Calculated properties

Within r2SCAN meta-GGA, Y4Rh9Si5 in R-3m is found to have a bulk modulus B of 176 GPa.